{"formula": "(100) tetragonal ZrPS surface", "sg": "P4/nmm", "case": "5.3 Å film", "xc": "DFT (PBEsol)", "WF [eV]": 4.09}
{"formula": "Fe5Si", "sg": "P-3m1", "case": "(11-20) surface, 7.9 Å film", "xc": "DFT (PBEsol)", "WF [eV]": 5.01}
{"formula": "(100) tetragonal perovskite SrNbO3 surface", "sg": "I4/mcm", "case": "11.3 Å film", "xc": "hybrid DFT (HSE06)", "WF [eV]": 2.48}
{"formula": "Ru2NiAl2", "sg": "I4mm", "case": "(110) surface, 8.3 Å film", "xc": "HSE12", "WF [eV]": 5.00}
{"formula": "(010) orthorhombic Mg8Au3Sn2 surface", "sg": "Cmmm", "case": "6.8 Å film", "xc": "hybrid DFT (HSE06)", "WF [eV]": 4.45}
{"formula": "Ta2NbP3", "case": "(10-10) film, about 10 Å thick ({11-20} on the underlying hexagonal axes)", "xc": "HISS+SOC", "WF [eV]": 4.08}
{"formula": "(010) monoclinic Sr2Ag2In surface", "sg": "C2/c", "case": "9.1 Å film", "xc": "mBEEF", "WF [eV]": 3.02}
{"formula": "(001) orthorhombic CoPd2 surface", "sg": "Immm", "case": "16.2 Å film", "xc": "DFT (PBEsol)", "WF [eV]": 4.74}
{"formula": "(10-10) hexagonal Ca6NiSb2 surface", "sg": "P-62m", "case": "14.2 Å film", "xc": "DFT (PBEsol)", "WF [eV]": 2.84}
{"formula": "V3Al", "sg": "Cmmm", "case": "(010) surface, 4.2 Å film", "xc": "DFT (PBEsol)", "WF [eV]": 4.83}
{"formula": "YZrZn2", "case": "film with its surfaces parallel to the (110) planes, about 7 Å thick (on the ordered crystal's own axes)", "xc": "DFT (r2SCAN)", "WF [eV]": 3.69}
{"formula": "(101) tetragonal La4YSn3 surface", "sg": "I4/mcm", "case": "13.9 Å film", "xc": "hybrid DFT (HSE06)", "WF [eV]": 3.11}